Within r²SCAN+rVV10, HfCl4 on the α-cristobalite SiO2(101) facet with 4.9 Si–CH3 moieties per nm² (molecular adsorption, coverage 0.61 nm⁻²) is found to have a closest-contact distance between adsorbate Hf and surface H atoms not bonded to each other of 2.93 Å and a largest change in hafnium-chlorine bond length on adsorption of 0.010 Å. Hf(OiPr)4 adsorbed on Ru(0001), with a full layer of H in fcc hollows (coverage 0.63 per nm², intact) was studied in r²SCAN+rVV10, where its closest-contact distance between adsorbate Hf and surface H atoms not bonded to each other equals 2.90 Å and its largest change in hafnium-oxygen bond length on adsorption equals 0.021 Å.